[r2SCAN-D4//ωB97X-D3(BJ)] gaseous IrCl(OH)⁻, triplet, anion of: chloro(hydroxo)iridium (remark: the singlet is spin-contaminated, so the true gap is probably about twice this): singlet–triplet electronic energy gap (E_S − E_T) = 0.34 eV
[PBE0-D3(BJ)//ωB97X-D3(BJ)] gaseous NHBr⁺, triplet, cation of: bromohydridonitrogen (remark: the singlet is spin-contaminated, so the true gap may differ much; a ground state's spin is unsure): singlet–triplet electronic energy gap (E_S − E_T) = 0.12 eV